DFT (PBEsol) run on Cd5SSe4 (No. 160), under biaxial strain of +2% in the (001) plane finished: lattice constant a = 4.354 Å, lattice constant c = 51.39 Å, density = 5.373 g/cm³, mean distance to the nearest neighbour = 2.617 Å, shortest distance from S to its first shell of neighbours = 2.535 Å, longest distance from S to its first shell of neighbours = 2.602 Å
r2SCAN meta-GGA run on Al3P2As (No. 156) finished: elastic constant C13 = 42.53 GPa, elastic constant C33 = 171.2 GPa, elastic constant C44 = 43.52 GPa
r2SCAN+rVV10 run on ZrPtSSe3 (No. 156) finished: density of states within about 0.2 eV of the Fermi level = 0.099 states/eV per atom
PET-OMat-S (machine-learned potential) run on WSiC2 (No. 186), (0001) biaxial strain, ε_∥ = +3%, ε_⊥ = 0 finished: lowest optical phonon at the zone centre (negative if imaginary) = 59.84 cm⁻¹
DFT (PBE) run on InAlS3 (R32) finished: hole mass (harmonic mean over directions) = 0.690 m_e
DFT (PBEsol) run on Sr2GeVO6 (No. 164) finished: magnetic moment = 0.10 μB per atom
PBE+SOC run on cubic NbN (remark: doubtful) finished: mean Fermi velocity = 8.106 10⁵ m/s
MACE-MPA-0 (machine-learned potential) run on LiPb2O6I (No. 225) finished: lowest optical phonon at the zone centre (negative if imaginary) = -122.5 cm⁻¹
DFT (PBEsol) run on ZnMn2Se4 (Fd-3m), +1.5% uniaxial strain along [001] (remark: doubtful) finished: density of states within about 0.4 eV of the Fermi level = 0.516 states/eV per atom, spin polarisation near the Fermi level = 28.07 %
HSEsol run on β-Ag3VO4 finished: theoretical band gap = 1.90 eV
HSE06@PBE run on orthorhombic KCNS finished: theoretical smallest direct gap = 5.336 eV
DFT-LDA run on Na2Mn3VO8 (No. 166), under 4 GPa finished: magnetic moment = 0.66 μB per atom
DFT (PBEsol) run on SrCaGa2H2F8 (No. 139) finished: volume = 13.3 Å³ per atom
PET-OMat-S (machine-learned potential) run on Li2NiTiS4 (P2/m) finished: bulk modulus = 53 GPa
r2SCAN meta-GGA run on HfTaNbZrO8 (Cmm2), +1% uniaxial strain along [100] finished: theoretical band gap = 0.00 eV
DFT (PBEsol) run on W2MoS6, 2D slab, biaxial strain ε_∥ = +1% finished: energy relative to the unstrained cell = 2.879 meV/atom, mean in-plane stress, positive in tension = 1.746 N/m
SevenNet-0 (machine-learned potential) run on GaAl3N4 (Pm), +2.25% biaxial strain in the (001) plane finished: energy relative to the unstrained cell = 11.84 meV/atom, mean in-plane stress, positive in tension = 7.628 GPa
PBE+U+D3 run on CsLiO (No. 63) (remark: without LO-TO splitting) finished: highest zone-center phonon = 856 cm⁻¹
DFT (PBEsol) run on Rb2Pd3Se4 (No. 70), +0.5% strain applied along the [010] axis finished: energy relative to the unstrained cell = 0.043 meV/atom, uniaxial stress, positive in tension = 0.149 GPa
SCAN run on GePb7 (No. 215) finished: density of states within about 0.2 eV of the Fermi level = 0.210 states/eV per atom
GLLB-SC run on ZrSi2O6 (No. 21) finished: theoretical smallest direct gap = 9.145 eV
DFT (PBEsol) run on KMgScN2 (No. 115), +2.4% strain applied along the [001] axis (remark: without LO-TO splitting) finished: highest zone-center phonon = 502 cm⁻¹
r2SCAN meta-GGA run on In2Ga3AlSb6 (No. 156), under biaxial strain of -0.5% in the (0001) plane (remark: doubtful: the gap is so narrow that the bands may be crossed or inverted) finished: theoretical band gap = 0.07 eV
r2SCAN meta-GGA run on VNbC2 (P-6m2) finished: magnetic moment = 0.33 μB per atom